DFT results

F6 Li1 Mg1 Sc1 (P42nm)
functional: r²SCAN shifted to the HSE06 gap
direct absorption onset at α = 1 μm⁻¹: 9.48 eV
theoretical absorption threshold measured from the band-gap energy: 0.30 eV
direct absorption onset at α = 10 μm⁻¹: 9.64 eV
direct absorption coefficient at 589 nm: 0.00 per μm
ideal PCE at 0.5 μm absorber thickness (direct transitions only): 0.0 %

C10H12N4O5 (P-1)
functional: r²SCAN+rVV10 shifted to the HSE06 gap
direct absorption onset at α = 1 μm⁻¹: 5.61 eV
theoretical absorption threshold measured from the band-gap energy: 0.01 eV
direct absorption onset at α = 10 μm⁻¹: 5.65 eV
direct absorption coefficient at 589 nm: 0.00 per μm
ideal PCE at 0.5 μm absorber thickness (direct transitions only): 0.0 %

yttrium dititanate (Y2Ti2O7) (P21)
functional: r²SCAN shifted to the HSE06 gap
direct absorption onset at α = 1 μm⁻¹: 4.81 eV
theoretical absorption threshold measured from the band-gap energy: 0.08 eV
direct absorption onset at α = 10 μm⁻¹: 5.13 eV
direct absorption coefficient at 589 nm: 0.00 per μm
ideal PCE at 0.5 μm absorber thickness (direct transitions only): 0.0 %

Cl4 Mg1 V1 (P2/m)
functional: r²SCAN+U+rVV10 shifted to the HSE06 gap
direct absorption onset at α = 1 μm⁻¹: 4.75 eV
theoretical absorption threshold measured from the band-gap energy: 0.15 eV
direct absorption onset at α = 10 μm⁻¹: 5.75 eV
direct absorption coefficient at 589 nm: 0.00 per μm
ideal PCE at 0.5 μm absorber thickness (direct transitions only): 0.0 %

strontium fluoride (SrF2) (P-62m)
functional: r²SCAN shifted to the HSE06 gap
direct absorption onset at α = 1 μm⁻¹: 9.07 eV
theoretical absorption threshold measured from the band-gap energy: 0.03 eV
direct absorption onset at α = 10 μm⁻¹: 10.32 eV
direct absorption coefficient at 589 nm: 0.00 per μm
ideal PCE at 0.5 μm absorber thickness (direct transitions only): 0.0 %

C18H14Cl2N2O2 (P-1)
functional: r²SCAN+rVV10 shifted to the HSE06 gap
direct absorption onset at α = 1 μm⁻¹: 4.23 eV
theoretical absorption threshold measured from the band-gap energy: 0.03 eV
direct absorption onset at α = 10 μm⁻¹: 4.52 eV
direct absorption coefficient at 589 nm: 0.00 per μm
ideal PCE at 0.5 μm absorber thickness (direct transitions only): 0.0 %

Ba2Fe(HP2O7)(P2O7) (P1)
functional: r²SCAN+U shifted to the HSE06 gap
direct absorption onset at α = 1 μm⁻¹: 4.18 eV
theoretical absorption threshold measured from the band-gap energy: 0.16 eV
direct absorption onset at α = 10 μm⁻¹: 4.26 eV
direct absorption coefficient at 589 nm: 0.00 per μm
ideal PCE at 0.5 μm absorber thickness (direct transitions only): 0.0 %

C16H14N4O2S (P-1)
functional: r²SCAN+rVV10 shifted to the HSE06 gap
direct absorption onset at α = 1 μm⁻¹: 3.63 eV
theoretical absorption threshold measured from the band-gap energy: 0.05 eV
direct absorption onset at α = 10 μm⁻¹: 3.71 eV
direct absorption coefficient at 589 nm: 0.00 per μm
ideal PCE at 0.5 μm absorber thickness (direct transitions only): 0.8 %

Cl6 Cs2 Cu2 Sr1 (C2/m)
functional: r²SCAN+rVV10 shifted to the HSE06 gap
direct absorption onset at α = 1 μm⁻¹: 4.43 eV
theoretical absorption threshold measured from the band-gap energy: 0.20 eV
direct absorption onset at α = 10 μm⁻¹: 5.05 eV
direct absorption coefficient at 589 nm: 0.00 per μm
ideal PCE at 0.5 μm absorber thickness (direct transitions only): 0.0 %

B3 Be2 K1 O7 (Pmn21)
functional: r²SCAN shifted to the HSE06 gap
direct absorption onset at α = 1 μm⁻¹: 7.11 eV
theoretical absorption threshold measured from the band-gap energy: 0.39 eV
direct absorption onset at α = 10 μm⁻¹: 8.60 eV
direct absorption coefficient at 589 nm: 0.00 per μm
ideal PCE at 0.5 μm absorber thickness (direct transitions only): 0.0 %

(H3O)NO3·2H2O (P212121)
functional: r²SCAN+rVV10 shifted to the HSE06 gap
direct absorption onset at α = 1 μm⁻¹: 6.76 eV
theoretical absorption threshold measured from the band-gap energy: 1.04 eV
direct absorption onset at α = 10 μm⁻¹: 6.80 eV
direct absorption coefficient at 589 nm: 0.00 per μm
ideal PCE at 0.5 μm absorber thickness (direct transitions only): 0.0 %

Br6 La1 Sr1 Tl1 (P-31c)
functional: r²SCAN shifted to the HSE06 gap+SOC
direct absorption onset at α = 1 μm⁻¹: 4.85 eV
theoretical absorption threshold measured from the band-gap energy: 0.41 eV
direct absorption onset at α = 10 μm⁻¹: 5.18 eV
direct absorption coefficient at 589 nm: 0.00 per μm
ideal PCE at 0.5 μm absorber thickness (direct transitions only): 0.0 %

C16H16N2 (P21/c)
functional: r²SCAN+rVV10 shifted to the HSE06 gap
direct absorption onset at α = 1 μm⁻¹: 3.17 eV
theoretical absorption threshold measured from the band-gap energy: 0.02 eV
direct absorption onset at α = 10 μm⁻¹: 3.27 eV
direct absorption coefficient at 589 nm: 0.00 per μm
ideal PCE at 0.5 μm absorber thickness (direct transitions only): 3.0 %

CaCuTeO5 (C2/c)
functional: r²SCAN shifted to the HSE06 gap
direct absorption onset at α = 1 μm⁻¹: 3.52 eV
theoretical absorption threshold measured from the band-gap energy: 0.04 eV
direct absorption onset at α = 10 μm⁻¹: 3.69 eV
direct absorption coefficient at 589 nm: 0.00 per μm
ideal PCE at 0.5 μm absorber thickness (direct transitions only): 1.1 %

Ba2YPaO6 (C2/m)
functional: r²SCAN shifted to the HSE06 gap
direct absorption onset at α = 1 μm⁻¹: 6.11 eV
theoretical absorption threshold measured from the band-gap energy: 0.66 eV
direct absorption onset at α = 10 μm⁻¹: 6.32 eV
direct absorption coefficient at 589 nm: 0.00 per μm
ideal PCE at 0.5 μm absorber thickness (direct transitions only): 0.0 %

K2 S4 Sn1 (C2/m)
functional: r²SCAN+rVV10 shifted to the HSE06 gap
direct absorption onset at α = 1 μm⁻¹: 2.88 eV
theoretical absorption threshold measured from the band-gap energy: 0.14 eV
direct absorption onset at α = 10 μm⁻¹: 3.80 eV
direct absorption coefficient at 589 nm: 0.00 per μm
ideal PCE at 0.5 μm absorber thickness (direct transitions only): 5.4 %

C8H10N8O2 (P21/c)
functional: r²SCAN+rVV10 shifted to the HSE06 gap
direct absorption onset at α = 1 μm⁻¹: 3.87 eV
theoretical absorption threshold measured from the band-gap energy: 0.00 eV
direct absorption onset at α = 10 μm⁻¹: 3.91 eV
direct absorption coefficient at 589 nm: 0.00 per μm
ideal PCE at 0.5 μm absorber thickness (direct transitions only): 0.1 %

K4La3PrSe8 (R-3m)
functional: r²SCAN+rVV10 shifted to the HSE06 gap
remark: 4f levels left out
direct absorption onset at α = 1 μm⁻¹: 3.27 eV
theoretical absorption threshold measured from the band-gap energy: 0.38 eV
direct absorption onset at α = 10 μm⁻¹: 3.39 eV
direct absorption coefficient at 589 nm: 0.00 per μm
ideal PCE at 0.5 μm absorber thickness (direct transitions only): 2.4 %

C13H8Br2O (Ccc2)
functional: r²SCAN+rVV10 shifted to the HSE06 gap
direct absorption onset at α = 1 μm⁻¹: 3.86 eV
theoretical absorption threshold measured from the band-gap energy: 0.07 eV
direct absorption onset at α = 10 μm⁻¹: 3.90 eV
direct absorption coefficient at 589 nm: 0.00 per μm
ideal PCE at 0.5 μm absorber thickness (direct transitions only): 0.2 %

BaMgO2 (P4/nmm)
functional: r²SCAN shifted to the HSE06 gap
direct absorption onset at α = 1 μm⁻¹: 4.72 eV
theoretical absorption threshold measured from the band-gap energy: 0.53 eV
direct absorption onset at α = 10 μm⁻¹: 6.02 eV
direct absorption coefficient at 589 nm: 0.00 per μm
ideal PCE at 0.5 μm absorber thickness (direct transitions only): 0.0 %

Ac1 Rb1 Se2 (R-3m)
functional: r²SCAN+rVV10 shifted to the HSE06 gap
direct absorption onset at α = 1 μm⁻¹: 3.52 eV
theoretical absorption threshold measured from the band-gap energy: 0.23 eV
direct absorption onset at α = 10 μm⁻¹: 3.66 eV
direct absorption coefficient at 589 nm: 0.00 per μm
ideal PCE at 0.5 μm absorber thickness (direct transitions only): 1.1 %

La2O2ICl (P4mm)
functional: r²SCAN shifted to the HSE06 gap
direct absorption onset at α = 1 μm⁻¹: 5.08 eV
theoretical absorption threshold measured from the band-gap energy: 0.21 eV
direct absorption onset at α = 10 μm⁻¹: 5.58 eV
direct absorption coefficient at 589 nm: 0.00 per μm
ideal PCE at 0.5 μm absorber thickness (direct transitions only): 0.0 %

Gd1 I1 Se1 (Pmmn)
functional: r²SCAN+rVV10 shifted to the HSE06 gap
direct absorption onset at α = 1 μm⁻¹: 3.29 eV
theoretical absorption threshold measured from the band-gap energy: 0.20 eV
direct absorption onset at α = 10 μm⁻¹: 3.45 eV
direct absorption coefficient at 589 nm: 0.00 per μm
ideal PCE at 0.5 μm absorber thickness (direct transitions only): 2.3 %

Ba2CaCr2F14 (P2/c)
functional: r²SCAN+U shifted to the HSE06 gap
direct absorption onset at α = 1 μm⁻¹: 2.98 eV
theoretical absorption threshold measured from the band-gap energy: 0.04 eV
direct absorption onset at α = 10 μm⁻¹: 5.33 eV
direct absorption coefficient at 589 nm: 0.00 per μm
ideal PCE at 0.5 μm absorber thickness (direct transitions only): 3.5 %